First-principles data

## MgPPt (Pmc2₁)
r2SCAN meta-GGA results
average interband contribution to Im(ε) in the 800–2500 nm range: 4.8

## Al₂MnRh₃ (P3̄m1)
r2SCAN meta-GGA results
average interband contribution to Im(ε) in the 800–2500 nm range: 22